Computed values

ωB97M-V//ωB97X-D3(BJ) predicts that gaseous IrH2Cl2 (name: dichlorodihydridoiridium) has a Ir 5d share of the orbital emptied by vertical ionization of 56 %, a Cl 3p share of the orbital emptied by vertical ionization of 44 % and a root-mean-square radius of the orbital emptied by vertical ionization of 1.9 Å.
ωB97M-V//ωB97X-D3(BJ) gives gaseous Ir(CO)(CNMe) (name: carbonyl(methyl isocyanide)iridium) a Ir 5d share of the orbital emptied by vertical ionization of 49 %, a Ir 6s share of the orbital emptied by vertical ionization of 47 % and a root-mean-square radius of the orbital emptied by vertical ionization of 1.5 Å.
ωB97M-V//ωB97X-D3(BJ) gives gaseous IrH(PF3)2 (name: hydridobis(trifluorophosphine)iridium) a Ir 5d share of the orbital emptied by vertical ionization of 75 %, a Ir 6s share of the orbital emptied by vertical ionization of 10 %, a P 3p share of the orbital emptied by vertical ionization of 7 % and a root-mean-square radius of the orbital emptied by vertical ionization of 1.4 Å.
ωB97M-V//ωB97X-D3(BJ) predicts that gaseous Ir(PH3) (name: (phosphine)iridium) has a Ir 5d share of the orbital emptied by vertical ionization of 51 %, a Ir 6s share of the orbital emptied by vertical ionization of 42 %, a P 3p share of the orbital emptied by vertical ionization of 5 % and a root-mean-square radius of the orbital emptied by vertical ionization of 1.5 Å.
ωB97M-V//ωB97X-D3(BJ) predicts that gaseous IrCp(PMe3) (name: (cyclopentadienyl)(trimethylphosphine)iridium) has a Ir 5d share of the orbital emptied by vertical ionization of 36 %, a C 2p share of the orbital emptied by vertical ionization of 29 %, a Ir 6s share of the orbital emptied by vertical ionization of 25 %, a share of the orbital emptied by vertical ionization that lies outside the free atoms' occupied shells of 6 % and a root-mean-square radius of the orbital emptied by vertical ionization of 1.9 Å.
ωB97M-V//ωB97X-D3(BJ) predicts that gaseous Ir(O2CH)2 (name: bis(formato)iridium) has a Ir 5d share of the orbital emptied by vertical ionization of 72 %, a Ir 6s share of the orbital emptied by vertical ionization of 22 % and a root-mean-square radius of the orbital emptied by vertical ionization of 1.3 Å.
ωB97M-V//ωB97X-D3(BJ) predicts that gaseous Ir(CO)(NO) (name: carbonyl(nitrosyl)iridium) has a Ir 5d share of the orbital emptied by vertical ionization of 75 %, a Ir 6s share of the orbital emptied by vertical ionization of 18 % and a root-mean-square radius of the orbital emptied by vertical ionization of 1.3 Å.
ωB97M-V//ωB97X-D3(BJ) predicts that gaseous IrF(CO)2 (name: dicarbonylfluoroiridium) has a Ir 5d share of the orbital emptied by vertical ionization of 71 %, a Ir 6s share of the orbital emptied by vertical ionization of 23 % and a root-mean-square radius of the orbital emptied by vertical ionization of 1.3 Å.
ωB97M-V//ωB97X-D3(BJ) predicts that gaseous IrCl2Br (name: bromodichloroiridium) has a Ir 5d share of the orbital emptied by vertical ionization of 62 %, a Br 4p share of the orbital emptied by vertical ionization of 33 %, a Cl 3p share of the orbital emptied by vertical ionization of 5 % and a root-mean-square radius of the orbital emptied by vertical ionization of 1.7 Å.
ωB97M-V//ωB97X-D3(BJ) predicts that gaseous IrMeF3 (name: trifluoro(methyl)iridium) (remark: a ground state's spin is unsure) has a Ir 5d share of the orbital emptied by vertical ionization of 40 %, a C 2p share of the orbital emptied by vertical ionization of 25 %, a F 2p share of the orbital emptied by vertical ionization of 25 % and a root-mean-square radius of the orbital emptied by vertical ionization of 1.7 Å.
ωB97M-V//ωB97X-D3(BJ) predicts that gaseous Ir(CO)(PH3) (name: carbonyl(phosphine)iridium) has a Ir 5d share of the orbital emptied by vertical ionization of 52 %, a Ir 6s share of the orbital emptied by vertical ionization of 43 % and a root-mean-square radius of the orbital emptied by vertical ionization of 1.5 Å.
ωB97M-V//ωB97X-D3(BJ) predicts that gaseous Ir(C2H4)(CO) (name: carbonyl(ethylene)iridium) has a Ir 5d share of the orbital emptied by vertical ionization of 55 %, a Ir 6s share of the orbital emptied by vertical ionization of 36 %, a C 2p share of the orbital emptied by vertical ionization of 6 % and a root-mean-square radius of the orbital emptied by vertical ionization of 1.5 Å.